Computed values

Mg$_{2}$HfZn$_{3}$ (space group P4/mmm), (110) surface plane, t$_{film}$ = 8.9 Å by r2SCAN+D3(BJ)-ATM+SOC -> work function Φ 3.9 eV
ordered La$_{2}$Br$_{2.5}$Cl$_{0.5}$ (space group C2/m), (010) surface plane, t$_{film}$ = 8.0 Å by HSE06 (remark: doubtful: this k-mesh is coarse for a metal) -> work function Φ 2.6 eV
Hf$_{4}$Se (space group I$\bar{4}$2d), (100) surface plane, t$_{film}$ = 12.4 Å by PBEsol -> work function Φ 3.3 eV
AgCu$_{2}$Al (space group Pmmn), (100) surface plane, t$_{film}$ = 12.9 Å by PBEsol+D3(BJ) -> work function Φ 4.8 eV
PdNiSn, (010) film, about 9 Å thick (on the ordered crystal's own axes) by vdW-DF-cx -> work function Φ 4.5 eV
MoPt$_{3}$Cu$_{2}$ (space group P4/mmm), (110) surface plane, t$_{film}$ = 11.7 Å by vdW-DF -> work function Φ 4.9 eV
Ti2PdCu2 (space group P4/nmm), (110) surface, 6.7 Å film by r2SCAN -> work function Φ 4.5 eV
Sc$_{5}$Bi$_{4}$Te (space group I4/m), (100) surface plane, t$_{film}$ = 9.3 Å by HSE06 -> work function Φ 3.7 eV